Simulation summary

transition-state theory on r2SCAN+rVV10 gives the reaction O-H* + HfCl4 → O-HfCl3* + HCl at a full inhibitor layer of aniline (bound by aniline → C6H6N* + H*; 1.4 per nm²) on dried amorphous SiO$_2$ surface exposing strained Si sites (free OH density 1.4 nm⁻²) (supercell area 1.45 nm², p$_{gas}$ = 10 Pa) (remark: not checked against measurements; one patch of a glass that a learned potential made; the slab has a lower form; with estimated vibrations) a log10 of the net rate per site in s⁻¹, ignoring competing reactions (150 °C) of 4.1, a log10 of the net rate per site in s⁻¹, ignoring competing reactions (250 °C) of 4.1 and a log10 of the net rate per site in s⁻¹, ignoring competing reactions (350 °C) of 3.8.